{"formula": "Rb2SiS3", "sg": "C2/m", "case": "K substituting for Rb (5-fold site), 1 in 12", "xc": "r²SCAN", "cell parameter a [Å]": 13.31, "b-axis length [Å]": 6.879, "lattice parameter c [Å]": 9.577, "average nearest-neighbor distance at the 5-coordinate dopant site [Å]": 3.367, "per-atom volume change ΔV/V0 [%]": -0.624}
{"formula": "MgAu8Al2(1 1 0) surface", "sg": "C2/m, monoclinic", "case": "7.7-Å-thick slab", "xc": "HSE", "remark": "doubtful", "density of states within about 0.2 eV of the Fermi energy [states/eV per atom]": 0.247}
{"formula": "Ru2ZnO6", "sg": "P42/mnm, tetragonal", "case": "Ir on the Ru site (Ir_Ru), on 1 of 8 sublattice sites", "xc": "r²SCAN", "cell parameter a [Å]": 4.535, "lattice parameter c [Å]": 9.176, "average nearest-neighbor distance at the 6-coordinate dopant site [Å]": 1.945, "per-atom volume change ΔV/V0 [%]": 0.140}
{"formula": "keatite (SiO2)", "sg": "P43212", "case": "Ir substituting for Si (site 1 of 2), 1 in 12", "xc": "r²SCAN+rVV10", "remark": "doubtful", "substitution energy [eV]": 9.29}
{"formula": "Zr3Fe2Rh(1 0 1) surface", "sg": "P4/mmm, tetragonal", "case": "12.0-Å-thick slab", "xc": "vdW-DF-cx", "net magnetization [Bohr magnetons per atom]": 0.32}
{"formula": "stannite Cu2CdSnSe4", "sg": "I-42m", "case": "Ta substituting for Sn, 1 in 4", "xc": "HSE", "remark": "doubtful", "total magnetic moment per cell [μ_B]": 0.000, "maximum site-projected spin moment [μ_B]": 0.000}
{"formula": "Ag3AuAl4S2Te6", "sg": "P1", "xc": "r²SCAN", "hole effective mass (harmonic mean over directions) [m0]": 0.301}
{"formula": "MgLaPd2Ge2(10-10) surface", "sg": "P-3m1, trigonal", "case": "11.2-Å-thick slab", "xc": "r²SCAN", "surface energy γ [J m⁻²]": 1.44}
{"formula": "V3CoNi2Si3", "sg": "P3m1", "case": "neutral Si-on-Ni antisite (next to 1 Si and 7 V), 36-atom cell", "xc": "r²SCAN", "density of states within about 0.4 eV of the Fermi energy [states/eV per atom]": 0.663}
{"formula": "CsKZn2As2", "sg": "P-3m1, trigonal", "xc": "PET-MAD-S 1.6 (machine-learned potential)", "average volume per atom [A^3/atom]": 28.4}
{"formula": "Mg5Rh4Bi", "sg": "P4/mmm, tetragonal", "case": "Fe on the Rh site (Fe_Rh) (14-fold site), on 1 of 16 sublattice sites", "xc": "r²SCAN", "density of states within about 0.4 eV of the Fermi energy [states/eV per atom]": 0.394, "spin polarization around the Fermi energy [%]": -8.02, "total magnetic moment per cell [μ_B]": 4.183, "maximum site-projected spin moment [μ_B]": 3.317}
{"formula": "Y5Ag2In", "sg": "I4/mcm", "case": "Hg substituting for In, 1 in 4", "xc": "r²SCAN+SOC", "density of states within about 0.4 eV of the Fermi energy [states/eV per atom]": 1.118}
{"formula": "La2Pd5Ge2", "sg": "P4/mmm, tetragonal", "case": "neutral antisite Ge on the Pd sublattice (Ge_Pd) (14-fold site), 36-atom supercell", "xc": "HSE", "density of states within about 0.4 eV of the Fermi energy [states/eV per atom]": 0.314}
{"formula": "La3Fe2Sb3O14", "sg": "R-3m", "xc": "GGA-PBEsol", "formation energy from the elements [eV atom⁻¹]": -2.19}
{"formula": "Mg3Nb6O11", "sg": "P-3m1, trigonal", "case": "As on the O site (As_O) (next to 1 Mg and 3 Nb), on 1 of 22 sublattice sites", "xc": "r²SCAN", "cell parameter a [Å]": 6.098, "lattice parameter c [Å]": 7.604, "average nearest-neighbor distance at the 4-coordinate dopant site [Å]": 2.498, "per-atom volume change ΔV/V0 [%]": 3.491}
{"formula": "CoFeNiO4", "sg": "Imma, orthorhombic", "xc": "HISS", "maximum site-projected spin moment [μ_B]": 4.028}